compound  space group  functional  remark  result
C4H10Cl2N10Zn  No. 15  r2SCAN+rVV10 shifted to the HSE06 gap  -  onset of direct absorption at 1 per μm 5.75 eV; computed onset above band gap 0.02 eV; onset of direct absorption at 10 per μm 5.75 eV; direct absorption at 589 nm 0.00 per μm; efficiency of an ideal solar cell 0.5 μm thick by direct absorption 0.0 %
Ag2Se2O7  No. 12  DFT (r2SCAN)  -  mean Bader charge (Ag) 0.82 e; mean Bader charge (Se) 2.90 e; mean Bader charge (O) -1.06 e
β-lithium beryllium silicate  -  DFT (r2SCAN)  -  electrons per atom (filled shells, Si 3p) 0.9; band centre from the valence band top (filled shells, Si 3p) -3.80 eV; electrons per atom (filled shells, O 2p) 5.2; band centre from the valence band top (filled shells, O 2p) -2.14 eV
Ti6IrP2  No. 189  DFT (r2SCAN)  -  states at Fermi level with spin-orbit coupling 0.76 per eV per atom; cohesive energy with spin-orbit coupling 5.51 eV/atom
AgTaO3  P4/mbm  DFT (r2SCAN)  -  elastic constant (C11) 283 GPa; elastic constant (C12) 142 GPa; elastic constant (C13) 103 GPa; elastic constant (C33) 483 GPa; elastic constant (C44) 68.6 GPa; elastic constant (C66) 174 GPa
C10H9NO5S  No. 2  r2SCAN+rVV10  -  mean Bader charge (C) 0.37 e; mean Bader charge (H) 0.10 e; mean Bader charge (O) -1.26 e; mean Bader charge (N) -1.42 e; mean Bader charge (S) 3.11 e
CaLa7Mn8O24  No. 221  hybrid DFT (HSE06)  -  computed gap of one spin 4.72 eV
CaPdGa5  No. 123  DFT (r2SCAN)  -  states at the Fermi level per eV per atom of its element (Ca 3d) 0.24; states at the Fermi level per eV per atom of its element (Pd 4d) 0.16; states at the Fermi level per eV per atom of its element (Ga 4s) 0.072; states at the Fermi level per eV per atom of its element (Ga 4p) 0.25
LaRhPt  P-6m2  DFT (r2SCAN)  -  absorption of a small sphere in water (400 to 700 nm) 10 μm²/μm³; absorption of a small sphere in water (700 to 1350 nm) 2.4 μm²/μm³
Dy8Rh5C12  C2/m  DFT (r2SCAN)  metallic, and in good metals electrons carry most of the heat  bulk over shear modulus 1.91; longitudinal sound speed 4.81 km/s; transverse sound speed 2.67 km/s; mean sound speed 2.97 km/s; Debye temperature 363 K; minimum lattice thermal conductivity 0.95 W/(m K)
Y2Rh5InGa2  No. 127  DFT (r2SCAN)  -  unscreened plasma energy of free electrons 3.71 eV; least unscreened plasma energy over polarisations 2.70 eV; lowest plasmon 12.01 eV; plasmonic quality −ε1/ε2 at 633 nm 0.19; sunlight absorbed by an opaque piece 43 %; daylight through a 10 nm film 27 %
Nb2S  No. 129  r2SCAN+rVV10  metallic, and in good metals electrons carry most of the heat  electronic thermal conductivity by Wiedemann Franz at 300 K (r2SCAN) 11 W/(m K); bulk over shear modulus 1.66; longitudinal sound speed 5.08 km/s; transverse sound speed 2.94 km/s; mean sound speed 3.26 km/s; Debye temperature 376 K; minimum lattice thermal conductivity 0.92 W/(m K)
Sn4SiTe6  Cc  hybrid DFT (HSE06)  -  computed least direct gap 0.97 eV; computed band gap with spin-orbit coupling 0.76 eV; computed least direct gap with spin-orbit coupling 0.76 eV
TiPd5Ge  No. 123  DFT (r2SCAN)  -  field gradient Vzz (Ti) 0.11 ×10²¹ V/m²; field gradient's asymmetry (Ti) 0.00; quadrupole coupling size (Ti) 0.645 MHz; highest NQR line (Ti) 0.138 MHz; field gradient Vzz (Ge) 0.39 ×10²¹ V/m²; field gradient's asymmetry (Ge) 0.00
yttrium arsenate (YAsO4)  No. 14  r2SCAN shifted to the HSE06 gap  -  refractive index at 589 nm (along b) 1.84; refractive index at 589 nm (at 26° from c) 1.85; refractive index at 589 nm (at 11° from a) 1.91
Sr2Zn4Ge3Si  No. 115  DFT (r2SCAN)  -  field gradient Vzz (Sr) 2.07 ×10²¹ V/m²; field gradient's asymmetry (Sr) 0.13; quadrupole coupling size (Sr) 15.3 MHz; highest NQR line (Sr) 2.54 MHz; field gradient Vzz (Si) -4.94 ×10²¹ V/m²; field gradient's asymmetry (Si) 0.00
SrBiAuTe3  No. 11  r2SCAN+rVV10  -  band centre from the valence band top (filled shells, Te 5s) -11.19 eV; electrons per atom (filled shells, Te 5p) 4.7; band centre from the valence band top (filled shells, Te 5p) -2.65 eV
Au3InTiTe4  No. 215  r2SCAN+rVV10 shifted to the HSE06 gap  -  refractive index at long wavelengths 3.49; electronic permittivity 12.1; refractive index at 589 nm 5.18; onset of direct absorption at 1 per μm 1.77 eV; computed onset above band gap 0.15 eV; onset of direct absorption at 10 per μm 1.82 eV
UHBr2  No. 194  hybrid DFT (HSE06)  -  computed band gap 2.18 eV
Sc2Ge  No. 129  DFT (r2SCAN)  -  states at the Fermi level per eV per atom of its element (Sc 3d) 0.70; states at the Fermi level per eV per atom of its element (Ge 4s) 0.003; states at the Fermi level per eV per atom of its element (Ge 4p) 0.13
La3CuO2S3  No. 62  DFT (r2SCAN)  -  hole mass (along a) 0.33 m_e; hole mass (along b) 2.4 m_e; hole mass (along c) 3.0 m_e
Ba3Cu2Si4  C2/m  DFT (r2SCAN)  -  absorption of a small sphere in water (400 to 700 nm) 15 μm²/μm³; absorption of a small sphere in water (700 to 1350 nm) 7.8 μm²/μm³
Ba3Mg7Ge4  C2/m  DFT (r2SCAN)  -  absorption of a small sphere in water (400 to 700 nm) 14 μm²/μm³; absorption of a small sphere in water (700 to 1350 nm) 4.8 μm²/μm³
NaLi3GeO4  No. 88  DFT (r2SCAN)  -  bulk over shear modulus 1.91; longitudinal sound speed 5.96 km/s; transverse sound speed 3.31 km/s; mean sound speed 3.69 km/s; Debye temperature 498 K; minimum lattice thermal conductivity 1.4 W/(m K)